1. orthorhombic Mg$_5$HfPd$_6$ [Immm]: r²SCAN volume-normalized absorption cross section of a small nanosphere in water (400–700 nm) 25 μm²/μm³, volume-normalized absorption cross section of a small nanosphere in water (700–1350 nm) 4.0 μm²/μm³
2. trigonal La$_3$Te$_2$S [P$\bar{3}$m1]: r²SCAN+rVV10 volume-normalized absorption cross section of a small nanosphere in water (400–700 nm) 22 μm²/μm³, volume-normalized absorption cross section of a small nanosphere in water (700–1350 nm) 21 μm²/μm³